DFT results

r2SCAN+rVV10 with spin–orbit coupling predicts that free-standing single layer of 1T-PtSe2 with one adsorbed titanium atom (remark: the same atoms are lower as another defect; such values missed their lab check) has a (+1/0) charge transition level above the VBM of -0.09 eV, a (+1/0) charge transition level below the CBM of 1.49 eV, a (+1/0) transition level referenced to vacuum of -5.84 eV, a (0/−1) charge transition level above the VBM of 2.02 eV, a (0/−1) charge transition level below the CBM of -0.63 eV and a (0/-1) transition level referenced to vacuum of -3.73 eV.

PBE0-D3(BJ)//ωB97X-D3(BJ) predicts that the gas-phase addition pathway from OsO4 + BH3 to OsH(O)3(BH2O) (remark: not checked against measurements; DFT didn't confirm the whole path) has a singlet TS enthalpy at 298 K with respect to the isolated reactants (step 2 of 2) of -18.4 kJ mol⁻¹.

HSE06 on r2SCAN+rVV10 geometries gives α-PbO2-type TiO2 co-doped with 2 Sc on Ti sites and 2 Cl on O sites in 8 formula units (lowest-energy arrangement identified, zero stress, space group P-1) (remark: not checked against measurements; the α-PbO2-type cell is partly reconstructed; the α-PbO2-type cell's phonons weren't tested) a calculated E_gap of 4.2 eV.

rev-vdW-DF2 gives the band of the bend of GeH bonded to three Ge (4 modes per cell) at the reacting site after the step SiH2Cl2(g) → SiHCl2* + H* (at two bonded surface atoms (bare Ge and bare Ge)) on (110)-oriented germanium with hydrogen surface termination outside the reaction site (cell area 1.4 nm²) (remark: the product may have lower forms) a mean harmonic wavenumber weighted by IR intensity of 540 1/cm.

r2SCAN+rVV10 gives one H2 molecule in amorphous HfSiO4 (at one cell's bottleneck, in a ring of 2 Hf, 4 Si and 6 O atoms, centred 2.23 Å from the nearest atom of the undisturbed glass, closest contact H to O 2.12 Å) (remark: a learned potential made the glass) a diffusion jump length λ of 5.4 Å, a maximum net displacement of a glass atom in the jump over the barrier of 0.1 Å, an energy barrier for that single jump from its higher-energy side at coarser settings of 0.25 eV and a single-hop migration barrier from the deeper site (coarser settings) of 0.47 eV.

r²SCAN gives the Σ3 (77-8)/(-1-14)[1-10] asymmetric tilt grain boundary in bcc Mo (remark: not checked against measurements) a separation work of 5.59 J m⁻².

PBE0-D3(BJ)/SMD//B3LYP-D4 gives the aqueous cleavage of the Si-O bond of Si(CH3)2-O in the ring Si(CH3)2O(SiH2O)2 (a cluster model of a low-k organosilicate) by acid hydrolysis with H3O⁺ (3 further explicit waters, etchant at 1 mol/L, direct path with no adduct) (remark: this method missed its lab check; probably too high, as the hydronium must stay beside the bond) a ΔG‡ at 25 °C (maximum rise in G from the reactants or any prior minimum) of 102.6 kJ mol⁻¹ and a log10 of the Eyring rate constant per bond (s⁻¹) at 25 °C and 1 M etchant of -5.2.

DD-PBE0 on r2SCAN+rVV10 geometries gives rutile TiO2 with 1 Ti replaced by Be and 2 interstitial hydrogen in a supercell of 8 formula units (lowest in energy of the arrangements tried, cell shape and volume relaxed, space group P1) (remark: not checked against measurements; the rutile cell is partly reconstructed) a calculated E_gap of 3.8 eV.